At the r2SCAN+rVV10 level, UGeI6 (space group C2/m) shows a m_h* (4° from a) of 2.1 m₀, a m_h at 4° to the (001) plane normal of 6.4 m₀ and a b-axis hole mass m_h,b of 8.8 m₀.

According to r2SCAN+rVV10, Rb2Ag2ZrSe2S2 (space group #5) has an effective mass of holes at an angle of 8° to [10−1] of 0.52 m₀, an effective mass of holes at an angle of 8° to [101] of 0.76 m₀ and a b-axis hole mass m_h,b of 10 m₀.

At the r2SCAN+rVV10 level, K2CdTe2 (space group #72) shows a b-axis hole mass m_h,b of 1.5 m₀, an effective mass of holes in the a direction of 1.5 m₀ and a m_h* along c of 2.1 m₀.

According to r2SCAN+rVV10, ordered Hg0.5Cd0.5Te (space group #62) has a b-axis hole mass m_h,b of 0.13 m₀, an effective mass of holes in the a direction of 1.3 m₀ and a m_h* along c of 1.8 m₀.

At the r2SCAN+rVV10 level, Cu(H2PO2)2 (space group #14) shows a b-axis hole mass m_h,b of 4.3 m₀, a m_h at 2° to [001] of 5.9 m₀ and a hole effective mass at 2° from the a* axis of 33 m₀.

At the r2SCAN+rVV10 level, InSbS4 (space group P2/m) shows a b-axis hole mass m_h,b of 0.33 m₀, a m_h at 35° to the (001) plane normal of 2.3 m₀ and a m_h* (35° from a) of 4.6 m₀.

According to r2SCAN+U, Sm2MnTiO6 (space group #14) has an out-of-plane hole effective mass (⊥ ab) of 1.2 m₀ and an effective mass of holes in the a direction of 24 m₀.

According to r2SCAN+rVV10, Tl3Mn2PaTe6 (space group #12) has an out-of-plane hole effective mass (⊥ ab) of 0.30 m₀, an effective mass of holes in the a direction of 1.2 m₀ and a b-axis hole mass m_h,b of 1.2 m₀.

According to DFT-r2SCAN, K2CuHgF6 (space group #87) has an effective hole mass parallel to the ab plane of 4.2 m₀ and a m_h* along c of 1.8 m₀.

According to r2SCAN+rVV10, KBr2F (space group #123) has an effective hole mass parallel to the ab plane of 1.2 m₀ and a m_h* along c of 3.2 m₀.

According to r2SCAN+U, NiGaAlO4 (space group #74) has an effective mass of holes in the a direction of 0.88 m₀ and a b-axis hole mass m_h,b of 7.4 m₀.

According to r2SCAN+rVV10, YPSe2S2 (space group P-1) has an effective hole mass at 3 degrees from the direction perpendicular to the a–c plane of 0.76 m₀, an effective mass of holes at an angle of 14° to [101] of 2.3 m₀ and an effective mass of holes at an angle of 18° to [10−1] of 17 m₀.

At the DFT-r2SCAN level, Sr3Al2MoO9 (space group #164) shows an effective hole mass parallel to the ab plane of 1.2 m₀ and a m_h* along c of 6.6 m₀.

At the r2SCAN+rVV10 level, BaGeAs2 (space group I-42d) shows an effective hole mass parallel to the ab plane of 0.50 m₀ and a m_h* along c of 0.17 m₀.

According to r2SCAN+rVV10, C11H11F3N2O3S (space group P-1) has a hole effective mass at 5° from the b axis of 15 m₀ and a m_h* (12° from a) of 44 m₀.

According to r2SCAN+U, GaZrMoO6 (space group P42nm) has an effective hole mass parallel to the ab plane of 6.7 m₀ and a m_h* along c of 6.7 m₀.

According to DFT-r2SCAN, BiGaSeO6 (space group #163) has an effective hole mass parallel to the ab plane of 0.75 m₀ and a m_h* along c of 0.48 m₀.

According to DFT-r2SCAN, AcRh2O6 (space group #162) has an effective hole mass parallel to the ab plane of 1.2 m₀ and a m_h* along c of 22 m₀.

At the r2SCAN+rVV10 level, RbAgZrSe2S (space group #11) shows a b-axis hole mass m_h,b of 0.35 m₀, a m_h* along [101] of 1.1 m₀ and an effective mass of holes at an angle of 9° to [10−1] of 17 m₀.

At the r2SCAN+rVV10 level, Tl3PmAc2S6 (space group C2/m) shows an out-of-plane hole effective mass (⊥ ab) of 0.27 m₀, an effective mass of holes in the a direction of 0.54 m₀ and a b-axis hole mass m_h,b of 0.55 m₀.

At the r2SCAN+U level, alpha-NiMoO4 (space group #12) shows a m_h* along c of 1.2 m₀, a b-axis hole mass m_h,b of 7.7 m₀ and an effective hole mass m_h along the reciprocal axis a* of 8.5 m₀.

According to r2SCAN+rVV10, Bi3AsTe6 (space group #160) has an effective hole mass parallel to the ab plane of 0.25 m₀ and a m_h* along c of 0.48 m₀.

According to DFT-r2SCAN, double perovskite La2MgHfO6 has a m_h at 12° to the (001) plane normal of 2.6 m₀, a b-axis hole mass m_h,b of 2.8 m₀ and a m_h* (12° from a) of 6.2 m₀.

At the DFT-r2SCAN level, AcPuO4(OH)2 (space group #2) shows an effective mass of holes at an angle of 10° to [1−1−1] of 8.5 m₀, an effective mass of holes at an angle of 13° to [1−11] of 10 m₀ and an effective mass of holes at an angle of 21° to [11−1] of 25 m₀.

At the DFT-r2SCAN level, LiIn(SeO4)2 (space group #12) shows a b-axis hole mass m_h,b of 1.4 m₀, a m_h at 9° to the (001) plane normal of 5.2 m₀ and a m_h* (9° from a) of 8.1 m₀.

At the r2SCAN+rVV10 level, C16H12BrN3S (space group #2) shows an effective mass of holes at an angle of 10° to [101] of 3.1 m₀, a m_h* (23° from a) of 3.2 m₀ and an effective hole mass at 7 degrees from the direction perpendicular to the a–c plane of 15 m₀.

According to r2SCAN+U, perovskite TlCrO3 has a m_h* along c of 2.3 m₀, an effective mass of holes in the a direction of 3.0 m₀ and a b-axis hole mass m_h,b of 4.8 m₀.

At the DFT-r2SCAN level, Li2YNpO6 (space group #148) shows an effective hole mass parallel to the ab plane of 3.6 m₀ and a m_h* along c of 4.1 m₀.

According to r2SCAN+rVV10, C14H14BrNO (space group #2) has an effective mass of holes at an angle of 14° to [110] of 2.7 m₀, an effective mass of holes at an angle of 19° to [1−1−1] of 5.2 m₀ and a m_h at 22° to the (001) plane normal of 8.6 m₀.

According to DFT-r2SCAN, KNiTiS3 (space group #11) has a m_h* along [101] of 0.71 m₀, a b-axis hole mass m_h,b of 1.4 m₀ and an effective mass of holes at an angle of 5° to [10−1] of 37 m₀.

According to DFT-r2SCAN, Ca4Ti3O10 (space group I4/mmm) has an effective hole mass parallel to the ab plane of 2.6 m₀ and a m_h* along c of 1.7 m₀.

According to DFT-r2SCAN, Sr3VN3 (space group #63) has a m_h* along c of 1.1 m₀.